Calculated properties

Zr4S5Se2Te (space group P3m1), P = 4 GPa
functional: HSE06+D3(BJ)
theoretical bandgap: 0.00 eV

TaCr2AlC2 (space group P6_3/mmc)
functional: DFT-HSE06
polycrystalline shear wave velocity: 4.021 km s⁻¹
Debye temperature (elastic): 576.1 K

SnPt2S3Se3 (space group P3m1), ε_biax = -0.8% in the (0001) plane
functional: HSE06+D3
cell volume per atom: 21.3 Å^3/atom

Nb3Mo13 (space group Amm2)
functional: DFT-PBEsol
softest optical mode frequency at q = 0 (negative if unstable): 110.8 1/cm

Pb3CdSnTe5 (space group R-3m), R3m site ordering, fraction of unlike pairs = 14%
functional: DFT-PBEsol
cell volume per atom: 31.6 Å^3/atom

Ni2AgSn (space group Ama2), P = 4 GPa
functional: DFT-PBEsol
mean density of states in a window of roughly ±0.2 eV centred on EF: 0.617 states/eV per atom

Ag3Cd2F7 (space group I4/mmm), P = 16 GPa
functional: BEEF-vdW
cell volume per atom: 13.9 Å^3/atom

CuSiF6 (space group R-3)
functional: PET-OMat-S (machine-learned potential)
cell volume per atom: 11.5 Å^3/atom

Sr2BiTaO6 (space group Fm-3m), in the unit cell of Ba2BiTaO6
functional: DFT-HSE06
average nearest-neighbour interatomic distance: 2.230 angstrom
average nearest-neighbor distance at the 12-coordinate Sr site: 3.042 angstrom

Mo4WAl (space group C2/m), +2% biaxial (001) strain at constant perpendicular cell length
functional: SevenNet-l3i5 (machine-learned potential)
E_strain: 19.06 meV per atom
mean in-plane stress σ∥ (positive = tensile): 9.146 GPa

LaRu2Si (space group Cmcm), P = 8 GPa
functional: DFT-r2SCAN
a-axis lattice constant: 4.267 angstrom
b: 15.98 angstrom
unit cell dimension c: 4.242 angstrom
mass density: 8.478 g/cm³
average nearest-neighbour interatomic distance: 2.529 angstrom
distance from silicon to the closest atom in its first coordination shell: 2.375 angstrom

AuCu2Al3 (space group P4/mmm)
functional: OFR2
cell volume per atom: 14.1 Å^3/atom